First-principles data

| formula | space group | case | theory | remark | work function [eV] |
|---|---|---|---|---|---|
| Sc2TiAs3 | I4/mmm | (110) surface, 10.6 Å film | DFT-HSE06 | doubtful | 3.86 |
| rhombohedral Ni₃Sn₄ | No. 166 | (101̄1) slab, 10.5-Å-thick slab | DFT-PBEsol | - | 4.43 |
| trigonal CoMo₂Ni₂Si₄ | No. 164 | (112̄0) slab, 7.5-Å-thick slab | optPBE-vdW | - | 4.60 |
| Bi2AsTe | R-3m | (10-10) surface, 6.5 Å film | r2SCAN+SOC | - | 4.51 |
| tetragonal MgPt₂Ti₂ | No. 127 | (100) slab, 11.3-Å-thick slab | DFT-PBEsol | - | 4.12 |
| monoclinic AuCuNi₃Sn₂ | No. 8 | (010) slab, 3.9-Å-thick slab | DFT-r2SCAN | - | 4.56 |
| hexagonal CrRh₅ | No. 189 | (101̄0) slab, 16.0-Å-thick slab | DFT-PBEsol | - | 4.65 |
| Al₅RhRu₄ | - | slab model of the (110) surface, film thickness ~9 Å, {310}-oriented with respect to the parent cubic axes, Pt in place of the outermost Al | DFT-HSE06 | - | 4.62 |